HSE06 on r2SCAN geometries gives a Ga atom (bonded to 5 O at 1.85 to 2.03 Å) in amorphous In-Ga-Zn-O (In:Ga:Zn = 2:2:1) (quenched, defect-free, sample ID 7) (remark: such values missed their lab check; a learned potential made the glass) a quadrupole coupling C_Q of ⁷¹Ga of 15.2 MHz.